{"formula": "ordered SnS0.4Se0.4Te0.2", "sg": "R3m, #160", "case": "(10-10) in-plane biaxial strain of +2.4%", "xc": "HSE03", "cell volume per atom [Å^3/atom]": 28}
{"formula": "VNiIrPt", "sg": "Pmmm, #47", "xc": "PET-OMat-S (machine-learned potential)", "lowest ω_opt(Γ) (< 0 if imaginary) [cm-1]": 78.61}